{"formula": "PtAgZn2", "sg": "Fm-3m", "xc": "WC", "computed band gap [eV]": 0.00}
{"formula": "InAl3P2Sb2", "sg": "Cm", "case": "+2.25% shear strain between [010] and [001]", "xc": "rVV10", "computed direct gap Eg,dir [eV]": 0.628}
{"formula": "zincite (ZnO)", "case": "+4.5% shear strain between [0001] and [1-100]", "xc": "DFT-PBEsol", "strain energy [meV atom⁻¹]": 2.672, "shear stress [GPa]": 1.595}
{"formula": "FeB", "sg": "Pnma", "case": "on the lattice of VB", "observed": "unstrained FeB (Pnma): band gap 0 eV (a metal, no gap)", "xc": "DFT (LDA)", "computed band gap [eV]": 0.00}